DFT results

gaseous V(SH), name: (sulfanyl)vanadium
functional: ωB97M-V//ωB97X-D3(BJ)
spin multiplicity of the lowest electronic state: 5

B-doped silica glass with B/Si = 4/15 (simulated as Si30B8O72), reaction B-O + H2O → B-OH + H-O of one molecule with one B-O bond, at one 1.36 Å bond picked for a low transition state, with the attacked B bonded to 3 O, and the leaving O to 1 B and 1 Si at an angle of 141° to the bond, with the molecule beside it, before it reacts
functional: r2SCAN+rVV10
remark: the glass is a bond-switching model
distance between the attacked B and the leaving O: 1.42 angstrom
B–O distance (attacked atom to the molecule's O): 1.71 angstrom
distance between the attacking molecule's oxygen and the transferring hydrogen: 0.98 angstrom
leaving O–transferred H separation: 2.60 angstrom